DFT results

TaTiCo6 [Pmm2] by DFT (PBEsol) -> net magnetization 0.56 μB/atom
HfZrAl3 [No. 5] by vdW-DF2 (remark: doubtful: it includes the strain energy of another functional's geometry) -> E_form -0.44 eV per atom
Pt4Si [P4/nmm], (100) surface, 7.9 Å film by BLYP -> calculated band gap 0.00 eV
ordered Mg0.25Cd0.75O [No. 65], neutral vacancy on the Mg sublattice, 32-site supercell by DFT (PBEsol) (remark: doubtful) -> total magnetic moment per cell 0.351 μB, largest local magnetic moment (spin contribution) 0.050 μB
FePt4Ni4 [I4/mmm], neutral Fe-on-Ni antisite, 27-atom cell by DFT (PBEsol) -> mean density of states in a window of roughly ±0.4 eV centred on E_F 1.018 states/eV per atom, spin polarization near the Fermi level -26.27 %, total magnetic moment per cell 23.07 μB, largest local magnetic moment (spin contribution) 3.010 μB
Co25Pb2 [Immm], close pair by r2SCAN meta-GGA (remark: doubtful) -> total magnetic moment per cell 45.3 μB, pair binding energy (negative = bound) 0.336 eV
NbVS5 [No. 11], two-dimensional (2D) nanosheet, 1-layer-thick film by r²SCAN+D3(BJ) -> E_form -1.00 eV per atom
purple plague (AuAl2), Ga dopant on an Au site, x_Ga = 5% by r2SCAN meta-GGA -> mean density of states in a window of roughly ±0.4 eV centred on E_F 0.266 states/eV per atom
In2Ga6P7As [No. 160] by HSE06 hybrid DFT -> calculated largest E_g near the Fermi energy 1.711 eV, calculated HOMO-LUMO gap 1.711 eV
LiCaAs (001) surface [No. 62], film 15.7 angstroms in thickness by HSE06 hybrid DFT -> VBM depth below vacuum 2.85 eV
Cd3ZnSn2O8 [Pm], neutral Sn vacancy (site 2 of 2), 28-atom cell by vdW-DF2 -> total magnetic moment per cell 4 μB, largest local magnetic moment (spin contribution) 0.614 μB
SrRh6As4 [P-6m2], neutral C interstitial, 33-atom cell by HSE12s -> mean density of states in a window of roughly ±0.4 eV centred on E_F 0.365 states/eV per atom
La2BiO2 [No. 139], vanadium dopant on a La site, on 1 of 10 sublattice sites by DFT (PBEsol) -> mean density of states in a window of roughly ±0.4 eV centred on E_F 0.309 states/eV per atom, spin polarization near the Fermi level 45.46 %, total magnetic moment per cell 1.794 μB, largest local magnetic moment (spin contribution) 1.357 μB
Ca6VO8 [No. 139], neutral vacancy on the O sublattice (5-fold site), 30-site supercell by WC -> spin polarization near the Fermi level 96.47 %, total magnetic moment per cell 3.999 μB, largest local magnetic moment (spin contribution) 1.715 μB
PbSnSeTe [No. 25] by SG4 -> calculated band gap 0.00 eV
Ca8Bi5S [No. 82] by DFT-LDA -> mean density of states in a window of roughly ±0.4 eV centred on E_F 0.389 states/eV per atom